Calculated properties

PET-OMAD-S (machine-learned potential) run on B1 ZnO finished: Hill shear modulus = 71.32 GPa, aggregate Young's modulus Y (VRH) = 188.0 GPa, C11 = 238.9 GPa, C12 = 138.3 GPa, C44 = 90.15 GPa, Poisson's ratio (Hill) = 0.318; vs experimental value: ZnO (P63mc): Young's modulus 120 GPa (303 K); ZnO (wurtzite, P63mc): shear modulus 45 GPa, Poisson's ratio 0.35 (single crystal, average computed from measured stiffnesses)
GGA-PBEsol run on Ca2MoSeO8 [I-4] finished: Hill shear modulus = 39.58 GPa, aggregate Young's modulus Y (VRH) = 103.0 GPa, max. Γ phonon freq. (computed cell) = 875.9 1/cm, excess enthalpy over a mechanical mixture of I41/a CaMoO₄ and I41/a CaSeO₄ = -4.041 meV/atom, Poisson's ratio (Hill) = 0.301, polycrystalline longitudinal sound velocity = 5.734 km/s
PBEsol+SOC run on Mg₂BN₂I [C2/c] finished: Hill shear modulus = 33.16 GPa, aggregate Young's modulus Y (VRH) = 85.77 GPa, Poisson's ratio (Hill) = 0.293, polycrystalline longitudinal sound velocity = 5.574 km/s, v_t (polycrystal) = 3.015 km/s
GGA-PBEsol run on Pb₃Zn₂S₂Te₃ [Cm] finished: Hill shear modulus = 10.52 GPa, aggregate Young's modulus Y (VRH) = 27.67 GPa, Poisson's ratio (Hill) = 0.315, polycrystalline longitudinal sound velocity = 2.407 km/s, v_t (polycrystal) = 1.250 km/s, elastic-constant Debye temperature T_D = 134.7 K
MACE-MPA-0 (machine-learned potential) run on CsZnP [P6₃/mmc] finished: Hill shear modulus = 24.14 GPa, aggregate Young's modulus Y (VRH) = 58.29 GPa, C11 = 92.40 GPa, C12 = 33.46 GPa, C13 = 9.91 GPa, C33 = 40.86 GPa
rev-vdW-DF2 run on SbP₅ [Cm] finished: Hill shear modulus = 24.16 GPa, aggregate Young's modulus Y (VRH) = 57.95 GPa, Poisson's ratio (Hill) = 0.199
MACE-MPA-0 (machine-learned potential) run on In2SeS [R3m] finished: Hill shear modulus = 12.77 GPa, aggregate Young's modulus Y (VRH) = 33.26 GPa, C11 = 68.86 GPa, C12 = 35.27 GPa, C13 = 20.50 GPa, C33 = 21.39 GPa
PET-OMAD-S (machine-learned potential) run on BaPt₃O₆ [Cmmm] finished: Hill shear modulus = 56.09 GPa, aggregate Young's modulus Y (VRH) = 152.8 GPa, Poisson's ratio (Hill) = 0.362, polycrystalline longitudinal sound velocity = 4.937 km/s, v_t (polycrystal) = 2.295 km/s, elastic-constant Debye temperature T_D = 329.3 K
PET-OMat-S (machine-learned potential) run on Pd₅PtGe₃ [Amm2] finished: Hill shear modulus = 36.32 GPa, aggregate Young's modulus Y (VRH) = 100.9 GPa, max. Γ phonon freq. (computed cell) = 230.4 1/cm, excess enthalpy over a mechanical mixture of P-62m Pt₂Ge and P-62m Pd₂Ge = -17.70 meV/atom, Poisson's ratio (Hill) = 0.389, polycrystalline longitudinal sound velocity = 4.220 km/s
PET-OMat-S (machine-learned potential) run on MgNiPd₂ [P4/mmm] finished: Hill shear modulus = 36.51 GPa, aggregate Young's modulus Y (VRH) = 100.1 GPa, C11 = 220.2 GPa, C12 = 54.72 GPa, C13 = 124.9 GPa, C33 = 128.1 GPa
MACE-MPA-0+D3(BJ) (machine-learned potential) run on RbCdIrBr₄Cl₂ [C2] finished: Hill shear modulus = 5.82 GPa, aggregate Young's modulus Y (VRH) = 15.11 GPa, max. Γ phonon freq. (computed cell) = 305.7 1/cm, excess enthalpy over a mechanical mixture of P312 RbCdIrCl₆ and P312 RbCdIrBr₆ = -1.578 meV/atom, Poisson's ratio (Hill) = 0.299, polycrystalline longitudinal sound velocity = 2.135 km/s
DFT-LDA run on MgHg₃S₄ [P-43m] finished: Hill shear modulus = 16.09 GPa, aggregate Young's modulus Y (VRH) = 44.60 GPa, C11 = 76.95 GPa, C12 = 59.54 GPa, C44 = 24.25 GPa
PET-OMAD-S (machine-learned potential) run on BeZn3S2Se2 [Amm2] finished: Hill shear modulus = 34.73 GPa, aggregate Young's modulus Y (VRH) = 89.70 GPa, Poisson's ratio (Hill) = 0.291, polycrystalline longitudinal sound velocity = 5.076 km/s, v_t (polycrystal) = 2.755 km/s, elastic-constant Debye temperature T_D = 340.7 K
PET-OMAD-S (machine-learned potential) run on AlB₃N₄ [P-43m] finished: Hill shear modulus = 228.1 GPa, aggregate Young's modulus Y (VRH) = 547.3 GPa, C11 = 535.1 GPa, C12 = 187.8 GPa, C44 = 273.8 GPa, Poisson's ratio (Hill) = 0.200
MACE-MPA-0 (machine-learned potential) run on NbRuIrCo [Pmmm] finished: Hill shear modulus = 126.4 GPa, aggregate Young's modulus Y (VRH) = 329.6 GPa, Poisson's ratio (Hill) = 0.304, polycrystalline longitudinal sound velocity = 5.858 km/s, v_t (polycrystal) = 3.108 km/s, elastic-constant Debye temperature T_D = 427.8 K
r²SCAN run on GaAl2P3 [C222] finished: Hill shear modulus = 53.85 GPa, aggregate Young's modulus Y (VRH) = 134.7 GPa, Poisson's ratio (Hill) = 0.251, empirical Vickers hardness estimate = 8.131 GPa, polycrystalline longitudinal sound velocity = 7.424 km/s